Simulation summary

In-deficient site (V_In) with 2 H added, close to the a-HfO2/a-In2O3 interface, 0.8 Å into the amorphous In2O3 from interface 1 / r2SCAN meta-GGA (remark: one site in one model; a metastable level in HSE06; the glass itself may hold the carrier; the same calculation in HSE06 missed its lab check) / transition level above valence band of amorphous In2O3 (0/-1): 0.28 eV